DFT results

formula, space group, theory, average partial charge on lanthanum by Bader partitioning [e], average partial charge on palladium by Bader partitioning [e], average partial charge on silicon by Bader partitioning [e]
Pd₃LaSi₂, No. 12, r²SCAN, 1.60, -0.66, 0.19